First-principles data

| Compound | Space group | Theory | Result |
|---|---|---|---|
| hexagonal Nd3MnGaS7 | No. 173 | DFT-r2SCAN | hole mass (in the ab plane) 2.5 m_e; hole mass (along c) 2.2 m_e |
| triclinic cupric hexafluorosilicate | No. 2 | DFT-r2SCAN | hole mass (at 19° from the normal to the ab plane) 27 m_e |